Calculated properties

[binary-encounter-Bethe (BEB) theory on G0W0 levels//ωB97X-D3(BJ)] gaseous NbS2, name: niobium disulfide (remark: not checked against measurements): total electron-impact ionization cross section at the peak = 14.7 Å², electron energy at the peak of the ionisation cross section = 56 eV
[binary-encounter-Bethe (BEB) theory on Hartree-Fock orbitals with an ωB97M-V threshold] gaseous TeH(tBu), name: (tert-butyl)hydridotellurium (remark: this method missed its lab check): total electron-impact ionization cross section at the peak = 16.2 Å²
[binary-encounter-Bethe (BEB) theory on G0W0 levels//ωB97X-D3(BJ)] gaseous Ni(OMe)2, name: dimethoxonickel (remark: not checked against measurements): total electron-impact ionization cross section at the peak = 13.3 Å², electron energy at the peak of the ionisation cross section = 92 eV
[binary-encounter-Bethe (BEB) theory on G0W0 levels//ωB97X-D3(BJ)] gaseous InMe2(OCH2CF3), name: dimethyl(2,2,2-trifluoroethoxo)indium (remark: this method missed its lab check): total electron-impact ionization cross section at the peak = 19.7 Å²
[binary-encounter-Bethe (BEB) theory on Hartree-Fock orbitals with an ωB97M-V threshold] gaseous PMe2, name: dimethylphosphorus (remark: this method missed its lab check): total electron-impact ionization cross section at the peak = 9.75 Å²
[binary-encounter-Bethe (BEB) theory on G0W0 levels//ωB97X-D3(BJ)] gaseous SnMe2(CF3), name: dimethyl(trifluoromethyl)tin (remark: this method missed its lab check): total electron-impact ionization cross section at the peak = 15.1 Å²
[binary-encounter-Bethe (BEB) theory on G0W0 levels//ωB97X-D3(BJ)] gaseous Te(iPr)Cl, name: chloro(isopropyl)tellurium (remark: this method missed its lab check): total electron-impact ionization cross section at the peak = 17.9 Å²
[binary-encounter-Bethe (BEB) theory on G0W0 levels//ωB97X-D3(BJ)] gaseous AsOF, name: fluorooxoarsenic (remark: this method missed its lab check): total electron-impact ionization cross section at the peak = 5.92 Å²
[binary-encounter-Bethe (BEB) theory on Hartree-Fock orbitals with an ωB97M-V threshold] gaseous MgH, name: magnesium monohydride (remark: this method missed its lab check): total electron-impact ionization cross section at the peak = 4.81 Å²
[binary-encounter-Bethe (BEB) theory on G0W0 levels//ωB97X-D3(BJ)] gaseous InMe3(CO), name: carbonyltrimethylindium (remark: this method missed its lab check): total electron-impact ionization cross section at the peak = 17.6 Å²
[binary-encounter-Bethe (BEB) theory on G0W0 levels//ωB97X-D3(BJ)] gaseous RuO2I, name: iododioxoruthenium (remark: not checked against measurements): total electron-impact ionization cross section at the peak = 12.7 Å², electron energy at the peak of the ionisation cross section = 76 eV
[binary-encounter-Bethe (BEB) theory on Hartree-Fock orbitals with an ωB97M-V threshold] gaseous SiF3(dmp), name: (3-dimethylaminopropyl)trifluorosilane (remark: this method missed its lab check): total electron-impact ionization cross section at the peak = 18.9 Å²